DFT results

monoclinic CaMn2Bi2 (space group P21/m, monoclinic); r2SCAN meta-GGA (remark: not the ground state); calculated bandgap: 0.00 eV